Computed values

Compound	Case	Theory	Remark	¹⁷O quadrupole coupling C_Q (eQV_zz/h) [MHz]
am-InGaZnO4	O atom (bonded to 2 In and 2 Zn; 2.89 Å from the defect) at interstitial H (charge -1; as H on metal; nearest metals Zn at 1.8 Å, In at 1.8 Å, In at 2.6 Å, In at 3.2 Å and Ga at 3.3 Å)	LAK on r²SCAN geometries	such values missed their lab check; a learned potential made the glass; usually not the lowest form at this charge; includes a lasting rearrangement of the glass; the sign means little, as η is near 1	3.19